| crystal | case | theory | remark | result |
|---|---|---|---|---|
| freestanding (010)-oriented monoclinic ZrO2 (P21/c) thin film with a thickness of 6 cation layers | 1 O adsorbed as peroxide per 27 Å² cell on each surface | one-shot HSE06 on r²SCAN+rVV10 orbitals and geometries | this method missed its lab check; the k-mesh can miss a band edge | E_vac − E_VBM(bulk) averaged over both surfaces 8.83 eV |
| free-standing Hf0.5Zr0.5O2 slab (parent phase: antipolar orthorhombic Pbca, orientation: (100), cation layers: 6) | hkl relative to a 10.0 Å × 5.2 Å × 5.1 Å cell, alternating Hf and Zr cation planes, each surface covered with 3 H2O per 27 Å² cell | one-shot HSE06 on r²SCAN+rVV10 orbitals and geometries | not checked against measurements; some molecules are loosely bound and turn easily; sensitive to the arrangement of H; the k-mesh can miss a band edge | depth of the valence band maximum below the higher of the two surface vacuum levels 8.65 eV; ionization energy of the surface with the lower vacuum level 7.26 eV; EA (higher-vacuum-level surface) 2.80 eV; χ (surface with lower E_vac) 1.42 eV; calculated Eg (counting any surface states) 5.85 eV |
| free-standing HfO2 slab (parent phase: antipolar orthorhombic Pbca, orientation: (100), cation layers: 6) | Miller indices referred to a 10.0 × 5.2 × 5.0 Å cell, 2 NH3 adsorbed per 26 Å² surface cell on each side | HSE06 on r²SCAN+rVV10 geometries | this method missed its lab check; sensitive to the arrangement of H; the k-mesh can miss a band edge | E_vac − E_VBM(bulk) averaged over both surfaces 6.10 eV |